formula & symmetry & method & remark & result \\
\hline
ScAuSi & P-62m & r²SCAN & - & number of electrons in occupied 3d states per Sc atom 1.9; centroid of the occupied Sc 3d PDOS (E$_F$ = 0) -2.42 eV; number of electrons in occupied 5d states per Au atom 9.6; centroid of the occupied Au 5d PDOS (E$_F$ = 0) -5.78 eV; number of electrons in occupied 3p states per Si atom 3.4; centroid of the occupied Si 3p PDOS (E$_F$ = 0) -3.49 eV \\
Ca$_3$MnN$_3$ & Cmcm, orthorhombic & r²SCAN & - & C$_{11}$ 176 GPa; C$_{12}$ 60.8 GPa; C$_{13}$ 46.9 GPa; C$_{22}$ 176 GPa; C$_{23}$ 45.2 GPa; C$_{33}$ 201 GPa \\
BaBi$_2$ & P2$_1$/m, monoclinic & r²SCAN+rVV10 & - & bulk modulus 32 GPa \\
Mg4AuBi & P4/mmm & r²SCAN & - & optical dielectric constant (real part, 633 nm) 3.7; imaginary part of the dielectric constant at a wavelength of 633 nm 8.9 \\
CdZnTe$_2$ & P3m1, trigonal & r²SCAN+rVV10 & - & elastic shear modulus 17.4 GPa; tensile modulus 46.4 GPa; lateral contraction ratio ν 0.33; density 5.74 g cm⁻³; inverse volume compressibility 45.7 GPa; universal elastic anisotropy index 0.31 \\
Sm2US5 & Pnma & HSE & 4f levels left out & computed minimum direct band gap 1.54 eV \\
Hf6N & P-31c & r²SCAN & - & Im ε$_{inter}$ at ħω = 3 eV 16; Im ε$_{inter}$ at ħω = 5 eV 6.0 \\
Mn$_3$FeSi$_4$ & R3, rhombohedral & r²SCAN & - & C$_{15}$ 3.1 GPa \\